1. Co8MoNb3 (No. 156): PET-OMat-S (machine-learned potential) formation energy -0.1 eV per atom
2. Rh2KP2 (No. 139): WC formation energy -0.8 eV per atom
3. SnMg4Sb (No. 123): hybrid DFT (HSE06) (remark: doubtful: it includes the strain energy of another functional's geometry) formation energy -0.2 eV per atom
4. NiMo3Al2B4 (Cm): SevenNet-l3i5 (machine-learned potential) formation energy -0.4 eV per atom
5. GaAgSc (No. 189): r²SCAN+D3(BJ) formation energy -0.4 eV per atom
6. Co3Ni (Pmmn): DFT-PBEsol formation energy 0.0 eV per atom
7. W5As4 (No. 87): DFT-PBEsol formation energy -0.1 eV per atom
8. UCaBa2O6 (No. 14): SevenNet-l3i5 (machine-learned potential) formation energy -3.1 eV per atom [experimental value: UCaBa2O6 (perovskite type): formation enthalpy = -3295.8 kJ/mol, or -3.4159 eV/atom (298.15 K, solution calorimetry)]
9. GaRu6Ge (No. 187): LAK formation energy 0.1 eV per atom
10. Zn2Cd2MgSe5 (No. 160): r²SCAN+D3(BJ)-ATM formation energy -0.9 eV per atom
11. Bi2Te3 (No. 62): MACE-MPA-0 (machine-learned potential) (remark: doubtful: it includes the strain energy of another functional's geometry) formation energy -0.2 eV per atom [experimental value: Bi2Te3 (R-3m): formation enthalpy = -18.75 kcal/mol (298 K, thermochemical measurement)]
12. CuZrGe (No. 139): DFT (r2SCAN) formation energy -0.6 eV per atom
13. Sn4GeSSe9 (No. 8), sheet, 1-layer: rVV10 formation energy -0.2 eV per atom
14. RuY2Ca (No. 123): OFR2 (remark: doubtful: it includes the strain energy of another functional's geometry) formation energy -0.2 eV per atom
15. Nb2Zr2C3 (No. 12): MS-PBEl (remark: doubtful: it includes the strain energy of another functional's geometry) formation energy -0.8 eV per atom
16. MoTiSe4 (No. 8), sheet, 1-layer: DFT (LDA) formation energy -0.7 eV per atom
17. Pd4BaGe4 (No. 87): MS-PBEl (remark: doubtful: it includes the strain energy of another functional's geometry) formation energy -0.6 eV per atom
18. ZrSr6O8 (No. 225): DFT (LDA) (remark: doubtful: it includes the strain energy of another functional's geometry) formation energy -3.3 eV per atom
19. InRh8 (No. 139): hybrid DFT (HSE06) (remark: doubtful: it includes the strain energy of another functional's geometry) formation energy -0.1 eV per atom
20. CsBr (No. 194): MS2 (remark: doubtful: it includes the strain energy of another functional's geometry) formation energy -1.9 eV per atom [experimental value: CsBr (CsCl type, Pm-3m): formation enthalpy = -408.8 kJ/mol, or -2.118 eV/atom (298 K)]
21. Zr2Nb (P4/nmm): hybrid DFT (HSE06) (remark: doubtful: it includes the strain energy of another functional's geometry) formation energy 0.1 eV per atom
22. TbH2O2Cl (P21/m): MACE-MPA-0 (machine-learned potential) (remark: not the ground state) formation energy -2.3 eV per atom
23. Sn2HgZnCu4Se4Te4 (No. 38): MACE-MPA-0 (machine-learned potential) formation energy -0.3 eV per atom
24. PbSn3SSeTe2 (No. 107): rMS-RPBEl (remark: doubtful: it includes the strain energy of another functional's geometry) formation energy -0.3 eV per atom
25. CuPdBr6 (No. 12), sheet, 1-layer: HSE06+D3(BJ) (remark: doubtful: it includes the strain energy of another functional's geometry) formation energy -0.4 eV per atom
26. Zn2SrK2SeS3 (No. 8): DFT-PBEsol formation energy -1.2 eV per atom
27. CoFeBa6C8 (No. 2): DFT-PBEsol formation energy 0.0 eV per atom
28. Ir3Ni3GeSi5 (Pmm2): MACE-MPA-0 (machine-learned potential) formation energy -0.4 eV per atom
29. PtHf2Se4TeS (No. 8): r²SCAN+D3(BJ) formation energy -1.1 eV per atom
30. SnPbO3 (No. 140): DFT (r2SCAN) formation energy -1.6 eV per atom
31. Zr2PbBaO6 (No. 146): r²SCAN+rVV10 (remark: doubtful: it includes the strain energy of another functional's geometry) formation energy -3.2 eV per atom
32. Hf3TiSe8 (P-3m1): LAK (remark: doubtful: it includes the strain energy of another functional's geometry) formation energy -1.4 eV per atom